unsaturated bond on a Ga atom bonded to three N atoms, close to the interface of SiO₂ on the polar faces of GaN, 0.7 Å into the GaN from interface 1, the Ga face, (0001), of GaN against SiO2, total charge 0, reaction: among the atoms of Ga-F + H2O, a step that breaks Ga-F, Ga-O and Ga-O and forms Ga-O, Ga-O and Ga-F
functional: RPBE + transition-state theory with a kT/h prefactor
remark: one path at one site in one model; a more direct path may be much lower; not checked against measurements
decimal log of the forward reaction rate in 1/s at 125 °C: 9.6
decimal log of the forward reaction rate in 1/s at 400 °C: 11.2
log₁₀ of the backward reaction rate constant, s⁻¹, at 125 °C: -9.7
log₁₀ of the backward reaction rate constant, s⁻¹, at 400 °C: -0.3